Computed values

crystal  symmetry  system  theory  remark  result
LiCu2Ga4  P4/mmm  -  r2SCAN, harmonic  -  r2SCAN frequency of the lowest optical mode at Γ (negative values denote imaginary frequencies) 83 cm⁻¹; r2SCAN maximum zone-center phonon frequency without the nonanalytic correction 389 cm⁻¹; lowest wavenumber of the cell-doubling phonons calculated with r2SCAN (negative if imaginary) 48 cm⁻¹; max. imag. phonon freq. (r2SCAN, listed as negative, 0 if none) 0 cm⁻¹; max. phonon freq. (r2SCAN) 402 cm⁻¹; average phonon frequency (r2SCAN) 170 cm⁻¹
Ga7BN8  Cm  -  r2SCAN  -  formation energy per atom -0.6 eV/atom
Ti4V3  R-3m  -  r2SCAN  -  theoretical density 5.04 g/cm3; energy relative to competing phases 22 meV atom⁻¹; cohesive energy per atom 4.67 eV/atom; total density of states (TDOS) at E_F 0.98 per eV per atom
Y2PdSb2  P6_3mc  -  r2SCAN+rVV10  -  theoretical density 6.95 g/cm3; energy relative to competing phases 42 meV atom⁻¹; cohesive energy per atom 5.01 eV/atom; total density of states (TDOS) at E_F 0.09 per eV per atom
WGe2  I4/mmm  -  r2SCAN  -  modulus of rigidity 154 GPa; modulus of elasticity 365 GPa
Ba2ZnAs2  Ibam  temperature: 300, grain: 20, mass of: As, mass: 121.8  Boltzmann equation in the hybrid HSE06, with As's mass set to 121.8  -  relative coherence contribution to the lattice thermal conductivity at 300 K (BTE, HSE06, mass of one element modified) 9.21 %; four-phonon scattering fraction for heat-carrying phonons at 300 K (BTE, HSE06, one element's mass changed) 8.1 %; κ_L-weighted median phonon MFP at 300 K (HSE06 BTE, one element's atomic mass modified) 15.1 nm; lattice thermal conductivity along the a axis at 300 K from the Boltzmann transport equation using HSE06, with the mass of one element altered 1.23 W m⁻¹ K⁻¹; b-axis lattice thermal conductivity κ_lat at 300 K with mass substitution on one element (HSE06, phonon BTE) 1.01 W m⁻¹ K⁻¹; κ_ph parallel to c at 300 K from the Peierls–Boltzmann equation at the HSE06 level, with one element assigned a different mass 1.59 W m⁻¹ K⁻¹
Mg2PtO4  Imma  plane: (1 0 0), donors: 5, acceptors: 5, bias: 0.3, permittivity: 2  Kwant, on bands from HSE06 with spin-orbit coupling  with a chosen permittivity of 2  tunneling current density at 0.3 V reverse bias -1.8 log₁₀ of A/cm²
Sc3GaO6  Ia-3  -  HSE06  -  calculated E_g 4.4 eV
La9Pb3C2  P-3m1  -  Meep, on r2SCAN  -  193 nm extinction ratio as a wire-grid polarizer 6.0 dB; wire-grid polarizer transmittance at 193 nm 25 %
CuMgP2O7  P-1  -  HSE06  -  phonon mean-free-path at a normalised accumulated thermal conductivity of 0.5 at 300 K (Peierls–Boltzmann equation, HSE06) 26.3 nm; τ_4ph⁻¹/τ_tot⁻¹ for heat-carrying phonons at T = 300 K (HSE06, Boltzmann equation) 14.8 %
ZnTiF6  R-3  -  r2SCAN+U+rVV10  -  minimum eigenvalue of the hole effective-mass tensor 3.63 mₑ; m_h* along the heaviest direction 5.46 mₑ; energy separation between the VBM and the opposite-spin valence band edge 0.00 eV; VB1–VB2 splitting at the VBM 0.11 eV
Hf2MoPd  Fm-3m  -  r2SCAN, intrinsic part, bands filled at 300 K  -  σ_SH (r2SCAN) 208 ħ/e S/cm; SHC for spin along the spin-current direction (r2SCAN) 0 ħ/e S/cm
Li5Ti8O16  P1  -  r2SCAN+rVV10  -  net transport spin polarization along the majority-spin direction 0.00 %; root mean square Fermi velocity 3.51 10⁵ m/s; smallest unscreened plasma frequency for any polarisation direction 0.53 eV; ρ_0λ 53.5 10⁻¹⁶ Ω m²; resistivity–mean free path product along the most favorable axis 34.4 10⁻¹⁶ Ω m²; product of bulk resistivity and mean free path along the least favourable axis 598.1 10⁻¹⁶ Ω m²
AgHgAsO4  Cmcm  -  r2SCAN  -  bulk modulus B 85 GPa
margarosanite (Ca2PbSi3O9)  -  temperature: 300  Boltzmann equation in PBEsol  -  isotropic average of κ_ph at T = 300 K from the Peierls-Boltzmann equation at the PBEsol level 1.74 W m⁻¹ K⁻¹; lattice thermal conductivity along the least conductive direction at 300 K (BTE, PBEsol) 1.46 W m⁻¹ K⁻¹; ratio of highest to lowest directional lattice thermal conductivity at 300 K from the Boltzmann transport equation with PBEsol 1.50; mean relative phonon linewidth at 300 K (BTE, PBEsol) 2.72 %; coherence fraction κ_C/κ_L at 300 K (PBEsol, BTE) 23.43 %
Mn7Fe(111) surface  Fm-3m  -  r2SCAN  -  γ_surf 1.8 J/m2